Computed values

At the HSE06 level, a Ge vacancy near the GeO$_{2}$/Ge(001) interface (0.9 Å into the Ge from interface 1, at a site bonded to 2 Ge + 2 O) (remark: one site in one model; one charge is only metastable; the defect moves or rebonds away from this site; includes a wider rearrangement of the stack; the carrier is trapped on other atoms nearby; not converged with the cell's size; this method missed its lab check; includes rebonding) shows a vertical (Franck–Condon) transition level from charge state -1 to 0, above E$_{V}$ of Ge of -0.36 eV, a relaxation energy after the vertical transition from charge -1 to 0 of 1.41 eV and a mass-weighted displacement ΔQ between charge states 0 and -1 of 18.8 amu^½ Å.
At the HSE06 level, a near-interface Ge vacancy in pseudomorphic Ge on Si(001) (8.0 Å deep on the Ge side of interface 1, 4 Ge bonds at the site) (remark: one site in one model; this method missed its lab check) shows a vertical (Franck–Condon) transition level from charge state -2 to -1, above E$_{V}$ of Ge of 0.15 eV, a relaxation energy after the vertical transition from charge -2 to -1 of 0.12 eV and a mass-weighted displacement ΔQ between charge states -1 and -2 of 3.3 amu^½ Å.